Computed values

| Crystal | Case | Functional | Quadrupole coupling eQVzz/h of ¹⁷O [MHz] | Net spin on the atom (in its Voronoi cell) [electrons] |
|---|---|---|---|---|
| alpha-alumina | La-Hf pair (La_Al–Hf_Al), charge 0, spin 1/2, about C3 symmetry, nucleus: O with 3 Al at 1.80 to 1.94 Å and 1 La at 2.16 Å, 4.05 Å from the atom with the most spin, mean of 3 alike | r²SCAN on HSE06 geometries | 3.85 | 0.005 |